DFT results

With DD-PBE0 on HSE06 geometries, we obtain for the V(Y) defect in bixbyite yttrium(III) oxide (charge 0, spin 1/2, on the Y site with 6 O at a mean 2.28 Å, about C2 symmetry, nucleus: Y with 6 O at 2.16 to 2.57 Å, 2.57 Å from the atom with the most spin, mean of 2 alike) a net spin on the atom (in its Voronoi cell) of -0.001 electrons.
With harmonic transition-state theory on r2SCAN+rVV10//rev-vdW-DF2, we obtain for cyclo[CH(SiCl2)CHCHCHCH]* → cyclo[CH(SiCl)CHCHCHCH]* + Cl* on Si-terminated C54-TiSi2(111) (remark: the same calculation in rev-vdW-DF2 missed its lab check on barriers) a log10 of the forward rate constant in s⁻¹ (200 °C) of 10.6, a log10 of the forward rate constant in s⁻¹ (300 °C) of 11.0, a log10 of the forward rate constant in s⁻¹ (400 °C) of 11.3 and a log10 of the backward rate constant in s⁻¹ (300 °C, per site at unit coverages) of 11.4.
With ωB97X-D3(BJ), we obtain for gaseous WOCl3⁻ (triplet, anion of: trichlorooxotungsten) a Hirshfeld charge on the W atom of 0.38 e, a Hirshfeld charge on the O atom of -0.40 e, a least positive Hirshfeld charge on one Cl atom of -0.35 e, a most positive Hirshfeld charge on one Cl atom of -0.32 e, a Hirshfeld spin population on the W atom of 1.63 and a Hirshfeld spin population on the O atom of 0.01.
With r2SCAN, we obtain for tetragonal (P42/nmc) ZrO2 with Ga on 6.25% of the cation sites and compensating vacancies on 1.56% of the O sites (clamped to the polar phase's (001) plane at -2% biaxial strain, in its own lowest orientation, one quasi-random Zr30Ga2O63 cell) (remark: not checked against measurements) a shortest edge of the pseudocubic cell of 4.960 Å, a middle edge of the pseudocubic cell of 5.124 Å and a longest edge of the pseudocubic cell of 5.175 Å.